CrB-type HfAl (space group Cmcm), (101) top surface, current along [10-1], single crystal with fully diffuse surfaces by r2SCAN + a Boltzmann size-effect model (remark: not checked against measurements; its bulk resistivity comes from a calculation that missed its lab check) -> thin-film resistivity at 295 K and 5 nm thickness 51.3 uOhm cm, thin-film resistivity at 295 K and 10 nm thickness 39.5 uOhm cm, thin-film resistivity at 295 K and 20 nm thickness 33.5 uOhm cm
L10 TiAl, (110)-oriented single crystal, current in the (110) plane at 90° to [11̄0], completely diffuse boundary scattering at the surfaces by r2SCAN + a Boltzmann size-effect model (remark: not checked against measurements; its bulk resistivity comes from a calculation that missed its lab check) -> thin-film resistivity at 295 K and 5 nm thickness 34.2 uOhm cm, thin-film resistivity at 295 K and 10 nm thickness 29.1 uOhm cm, thin-film resistivity at 295 K and 20 nm thickness 26.5 uOhm cm
cubic Li (space group No. 229), (001)-oriented single crystal, current direction [100], completely diffuse boundary scattering at the surfaces by r2SCAN + a Boltzmann size-effect model -> thin-film resistivity at 295 K and 5 nm thickness 17.2 uOhm cm, thin-film resistivity at 295 K and 10 nm thickness 13.3 uOhm cm, thin-film resistivity at 295 K and 20 nm thickness 11.5 uOhm cm
tetragonal YRu₂Si₂ (space group No. 139), (100)-oriented single crystal, current in the (100) plane at 90° to [010], completely diffuse boundary scattering at the surfaces by r2SCAN + a Boltzmann size-effect model (remark: not checked against measurements; its bulk resistivity comes from a calculation that missed its lab check) -> thin-film resistivity at 295 K and 5 nm thickness 18.6 uOhm cm, thin-film resistivity at 295 K and 10 nm thickness 14.9 uOhm cm, thin-film resistivity at 295 K and 20 nm thickness 12.9 uOhm cm